Calculated properties

| Crystal | Case | Method | Remark | Result |
|---|---|---|---|---|
| amorphous In-Ga-Zn oxide (In:Ga:Zn = 3:1:1) | In atom (neighbours O at 2.10, 2.12, 2.13, 2.20 and 2.23 Å; nearest metal Zn at 2.87 Å; 2.47 Å from the defect) at interstitial H (charge +1; as a hydroxyl; nearest metals In at 2.5 Å, Zn at 2.6 Å, In at 2.8 Å, In at 2.8 Å and Zn at 2.8 Å) | r²SCAN ΔSCF | not checked against measurements; a learned potential made the glass; includes a lasting rearrangement of the glass; without the cell's charged background, about 0.2 eV higher per unit of positive charge | In 3d core-level binding energy shift relative to the In average in the defect-free film 0.28 eV |
| an extra Ru atom in amorphous Ta2O5 | charge +3, mean over cells | DFT-r2SCAN | a learned potential made the glass | Bader charge of Ru at the highest-energy point of the migration path 1.50 e; saddle-point net spin moment for migration 1 Bohr magnetons; closest-atom distance from Ru in the transition-state configuration for migration 1.89 Å; network deformation energy of the glass in the activated state of the diffusion hop 4.77 eV |
| amorphous-phase InGaZnO<sub>4</sub> | O atom (bonded to 2 In, 1 Ga and 1 Zn; 2.54 Å from the defect) at an O vacancy (charge +2; the missing O was bonded to 2 In, 1 Ga and 1 Zn; nearest metals Ga at 2.2 Å, Zn at 2.4 Å, In at 2.4 Å, In at 3.0 Å and Zn at 3.4 Å) | DFT-r2SCAN | not checked against measurements; a learned potential made the glass; without the cell's charged background, about 0.2 eV higher per unit of positive charge; with the core hole its sign may differ | initial-state ΔBE(O 1s) vs. the O mean in the defect-free film 0.60 eV; initial-state O 1s core-level binding energy shift relative to the same atom in the defect-free structure 0.22 eV |
| Si at the Σ11 (113)[1-10] symmetric tilt grain boundary in fcc Al | 1.08 solute atoms per nm² | DFT-r2SCAN | this method missed its lab check | E<sub>seg</sub> at the most stable site (reference: most stable site in bulk Al, negative = bound) -0.16 eV |